Computed values

1. Mo (Im-3m), (110) surface, 4.5 Å film: r²SCAN+rVV10 density of states within about 0.2 eV of the Fermi level 0.975 states/eV per atom